Calculated properties

Crystal  Symmetry  Theory  Remark  Volume [Å³/atom]
CaO₂  Cmcm  CHGNet 0.3.0 (machine-learned potential)  doubtful: it relaxed to a cell whose proportions differ from the given one's by over 8%  14.7
MoZnInF₆  P312  DFT-PBEsol  -  16.9